Calculated properties

rev-vdW-DF2 predicts that HfTiS2Se2 (space group P2/m, no. 10) (on the lattice of HfZrS2Se2) has a shear modulus (Hill average) of 20.97 GPa, a Young's modulus (Hill average) of 48.72 GPa and a Poisson's ratio (Hill average) of 0.162.
LDA gives RbSnBi (space group P63mc, no. 186) a shear modulus (Hill average) of 12.53 GPa, a Young's modulus (Hill average) of 31.89 GPa, an elastic constant C11 of 44.05 GPa, an elastic constant C12 of 19.93 GPa, an elastic constant C13 of 13.94 GPa and an elastic constant C33 of 31.15 GPa.
vdW-DF2 predicts that TiS2 (space group P63/mmc, no. 194) has a shear modulus (Hill average) of 15.99 GPa, a Young's modulus (Hill average) of 42.07 GPa, an energy relative to the C2/m structure of 21.44 meV/atom and a Poisson's ratio (Hill average) of 0.315.
SevenNet-l3i5 (machine-learned potential) predicts that Co2As (space group I4/mmm, no. 139) has a shear modulus (Hill average) of 43.69 GPa, a Young's modulus (Hill average) of 119.8 GPa, a highest zone-centre vibration of the computed cell of 264.3 cm⁻¹, a Poisson's ratio (Hill average) of 0.371, a longitudinal speed of sound in a polycrystal of 5.148 km/s and a transverse speed of sound in a polycrystal of 2.330 km/s.
PET-OMat-S (machine-learned potential) predicts that ZnCu2Al2S6 (space group P1) has a shear modulus (Hill average) of 19.33 GPa, a Young's modulus (Hill average) of 50.54 GPa, a Poisson's ratio (Hill average) of 0.307, a longitudinal speed of sound in a polycrystal of 4.606 km/s, a transverse speed of sound in a polycrystal of 2.429 km/s and an elastic Debye temperature of 296.8 K.
PBEsol gives Y3In2N5 (space group Immm) a shear modulus (Hill average) of 103.4 GPa, a Young's modulus (Hill average) of 257.5 GPa, a Poisson's ratio (Hill average) of 0.245, a longitudinal speed of sound in a polycrystal of 6.674 km/s and a transverse speed of sound in a polycrystal of 3.880 km/s.
EAM (force field) predicts that Co3CuPtNi3 (space group Fmmm, no. 69) has a shear modulus (Hill average) of 67.89 GPa, a Young's modulus (Hill average) of 181.4 GPa, a Poisson's ratio (Hill average) of 0.336, a longitudinal speed of sound in a polycrystal of 4.958 km/s, a transverse speed of sound in a polycrystal of 2.462 km/s and an elastic Debye temperature of 366.2 K.
MACE-MPA-0 (machine-learned potential) predicts that Al5Zn (space group Pmma, no. 51) has a shear modulus (Hill average) of 11.83 GPa, a Young's modulus (Hill average) of 33.70 GPa, a Poisson's ratio (Hill average) of 0.424, a longitudinal speed of sound in a polycrystal of 5.135 km/s, a transverse speed of sound in a polycrystal of 1.867 km/s and an elastic Debye temperature of 248.9 K.
MACE-MPA-0 (machine-learned potential) gives ZrWGe (space group I4/mmm, no. 139) a shear modulus (Hill average) of 61.53 GPa, a Young's modulus (Hill average) of 165.5 GPa, an elastic constant C11 of 234.4 GPa, an elastic constant C12 of 217.4 GPa, an elastic constant C13 of 96.37 GPa and an elastic constant C33 of 312.0 GPa.
MACE-MPA-0 (machine-learned potential) predicts that BaCaZnBi2 (space group Cmc21) has a shear modulus (Hill average) of 17.09 GPa, a Young's modulus (Hill average) of 43.00 GPa, a Poisson's ratio (Hill average) of 0.258, a longitudinal speed of sound in a polycrystal of 2.843 km/s, a transverse speed of sound in a polycrystal of 1.623 km/s and an elastic Debye temperature of 166.0 K.
PET-OMat-S (machine-learned potential) gives Co7Sn (space group Fm-3m, no. 225) a shear modulus (Hill average) of 73.24 GPa, a Young's modulus (Hill average) of 190.5 GPa, an elastic constant C11 of 214.8 GPa, an elastic constant C12 of 131.5 GPa, an elastic constant C44 of 106.9 GPa and a Poisson's ratio (Hill average) of 0.301.
PET-MAD-S 1.6 (machine-learned potential) predicts that Zr3V3Ir2 (space group Pmm2, no. 25) has a shear modulus (Hill average) of 47.58 GPa, a Young's modulus (Hill average) of 129.2 GPa, a Poisson's ratio (Hill average) of 0.358, a longitudinal speed of sound in a polycrystal of 4.619 km/s, a transverse speed of sound in a polycrystal of 2.175 km/s and an elastic Debye temperature of 284.9 K.
MACE-MPA-0 (machine-learned potential) predicts that Sc2TaMn3 (space group P4/mmm, no. 123) has a shear modulus (Hill average) of 52.94 GPa, a Young's modulus (Hill average) of 128.5 GPa, an elastic constant C11 of 166.1 GPa, an elastic constant C12 of 39.69 GPa, an elastic constant C13 of 37.49 GPa and an elastic constant C33 of 118.8 GPa.
PET-OMat-S (machine-learned potential) gives Ti3Ru4Ni2Al3 (space group P3m1) a shear modulus (Hill average) of 92.11 GPa, a Young's modulus (Hill average) of 238.4 GPa, an energy relative to the P-3m1 order with 67% unlike pairs of 3.551 meV/atom, a Poisson's ratio (Hill average) of 0.294, a longitudinal speed of sound in a polycrystal of 6.459 km/s and a transverse speed of sound in a polycrystal of 3.489 km/s.
PET-OMat-S (machine-learned potential) gives LuMn2Al5 (space group I4/mmm) a shear modulus (Hill average) of 68.59 GPa, a Young's modulus (Hill average) of 165.5 GPa, a highest zone-centre vibration of the computed cell of 330.6 cm⁻¹, a Poisson's ratio (Hill average) of 0.206, a longitudinal speed of sound in a polycrystal of 5.809 km/s and a transverse speed of sound in a polycrystal of 3.534 km/s.
SevenNet-l3i5 (machine-learned potential) gives Pb3Hg2S5 (space group C2/m) a shear modulus (Hill average) of 17.40 GPa, a Young's modulus (Hill average) of 45.81 GPa, a Poisson's ratio (Hill average) of 0.317, a longitudinal speed of sound in a polycrystal of 2.903 km/s, a transverse speed of sound in a polycrystal of 1.504 km/s and an elastic Debye temperature of 170.2 K.
PET-MAD-S 1.6 (machine-learned potential) gives Cd3BeSe4 (space group R3m, no. 160) a shear modulus (Hill average) of 17.30 GPa, a Young's modulus (Hill average) of 46.72 GPa, an elastic constant C11 of 71.00 GPa, an elastic constant C12 of 39.66 GPa, an elastic constant C13 of 36.52 GPa and an elastic constant C33 of 106.1 GPa.
r2SCAN gives InAlPBi (space group P3m1, no. 156) a shear modulus (Hill average) of 27.59 GPa, a Young's modulus (Hill average) of 70.73 GPa, an elastic constant C11 of 94.52 GPa, an elastic constant C12 of 39.02 GPa, an elastic constant C13 of 25.69 GPa and an elastic constant C33 of 116.6 GPa.
r2SCAN gives PdHgF6 (space group R-3, no. 148) a shear modulus (Hill average) of 12.03 GPa, a Young's modulus (Hill average) of 32.54 GPa, an elastic constant C11 of 51.25 GPa, an elastic constant C12 of 22.69 GPa and an elastic constant C13 of 32.31 GPa.
SevenNet-l3i5+D3(BJ) (machine-learned potential) predicts that COSe (space group R3m, no. 160) (on the lattice of COS) has a shear modulus (Hill average) of 5.19 GPa, a Young's modulus (Hill average) of 13.40 GPa, an elastic constant C11 of 21.09 GPa, an elastic constant C12 of 8.80 GPa, an elastic constant C13 of -0.50 GPa and an elastic constant C33 of 39.27 GPa.
MACE-MPA-0 (machine-learned potential) gives HfWMn4 (space group P-3m1, no. 164) a shear modulus (Hill average) of 68.23 GPa, a Young's modulus (Hill average) of 184.0 GPa, an elastic constant C11 of 304.0 GPa, an elastic constant C12 of 160.6 GPa, an elastic constant C13 of 149.8 GPa and an elastic constant C33 of 293.7 GPa.
MACE-MPA-0 (machine-learned potential) predicts that VRhCoPd (space group Pmmm, no. 47) has a shear modulus (Hill average) of 117.0 GPa, a Young's modulus (Hill average) of 296.4 GPa, a Poisson's ratio (Hill average) of 0.266, a longitudinal speed of sound in a polycrystal of 6.070 km/s, a transverse speed of sound in a polycrystal of 3.425 km/s and an elastic Debye temperature of 478.9 K.
PET-OMat-S (machine-learned potential) predicts that Ru5RhAl6 (space group Cmmm, no. 65) has a shear modulus (Hill average) of 99.19 GPa, a Young's modulus (Hill average) of 254.2 GPa, a Poisson's ratio (Hill average) of 0.281, a longitudinal speed of sound in a polycrystal of 6.438 km/s, a transverse speed of sound in a polycrystal of 3.551 km/s and an elastic Debye temperature of 494.2 K.
SevenNet-l3i5+D3(BJ) (machine-learned potential) predicts that ScLuO3 (space group R-3c, no. 167) has a shear modulus (Hill average) of 40.73 GPa, a Young's modulus (Hill average) of 111.2 GPa, an elastic constant C11 of 253.3 GPa, an elastic constant C12 of 207.1 GPa, an elastic constant C13 of 72.43 GPa and an elastic constant C33 of 147.8 GPa.
PET-MAD-S 1.6 (machine-learned potential) gives Cu2CdSnS2Se2 (space group P1, no. 1) (P1 order with 50% unlike pairs) a shear modulus (Hill average) of 22.38 GPa, a Young's modulus (Hill average) of 59.92 GPa, a highest zone-centre vibration of the computed cell of 304.7 cm⁻¹, an energy relative to the C2 order of 16.35 meV/atom, a Poisson's ratio (Hill average) of 0.339 and a longitudinal speed of sound in a polycrystal of 4.166 km/s.
SevenNet-0 (machine-learned potential) gives Hf2Rh (space group I4/mmm) a shear modulus (Hill average) of 21.70 GPa, a Young's modulus (Hill average) of 62.23 GPa, an elastic constant C11 of 189.6 GPa, an elastic constant C12 of 149.6 GPa, an elastic constant C13 of 134.3 GPa and an elastic constant C33 of 200.7 GPa.
PET-MAD-S 1.6 (machine-learned potential) predicts that KAgZn2F6 (space group P4/mmm, no. 123) has a shear modulus (Hill average) of 33.14 GPa, a Young's modulus (Hill average) of 88.48 GPa, an elastic constant C11 of 145.6 GPa, an elastic constant C12 of 63.53 GPa, an elastic constant C13 of 57.96 GPa and an elastic constant C33 of 152.8 GPa.
PET-MAD-S 1.6 (machine-learned potential) predicts that MgZnLa2Al2 (space group Immm) has a shear modulus (Hill average) of 28.17 GPa, a Young's modulus (Hill average) of 71.28 GPa, a Poisson's ratio (Hill average) of 0.265, a longitudinal speed of sound in a polycrystal of 4.329 km/s, a transverse speed of sound in a polycrystal of 2.446 km/s and an elastic Debye temperature of 277.8 K.
SevenNet-l3i5 (machine-learned potential) gives LiScTi2O6 (space group R3, no. 146) a shear modulus (Hill average) of 46.56 GPa, a Young's modulus (Hill average) of 124.4 GPa, an elastic constant C11 of 235.1 GPa, an elastic constant C12 of 102.8 GPa, an elastic constant C13 of 67.14 GPa and an elastic constant C33 of 204.5 GPa.
PET-MAD-S 1.6 (machine-learned potential) gives MgLaAgSn2 (space group I-4m2, no. 119) a shear modulus (Hill average) of 25.30 GPa, a Young's modulus (Hill average) of 66.92 GPa, an elastic constant C11 of 99.05 GPa, an elastic constant C12 of 41.63 GPa, an elastic constant C13 of 45.53 GPa and an elastic constant C33 of 101.9 GPa.
PET-OMat-S (machine-learned potential) predicts that CsSnBiBr6 (space group P312, no. 149) has a shear modulus (Hill average) of 2.68 GPa, a Young's modulus (Hill average) of 7.29 GPa, an elastic constant C11 of 16.13 GPa, an elastic constant C12 of 11.02 GPa, an elastic constant C13 of 6.26 GPa and an elastic constant C33 of 7.64 GPa.
PET-OMat-S (machine-learned potential) gives Fe2CoPd (space group Cmmm) a shear modulus (Hill average) of 51.10 GPa, a Young's modulus (Hill average) of 139.3 GPa, a Poisson's ratio (Hill average) of 0.363, a longitudinal speed of sound in a polycrystal of 5.130 km/s, a transverse speed of sound in a polycrystal of 2.378 km/s and an elastic Debye temperature of 341.5 K.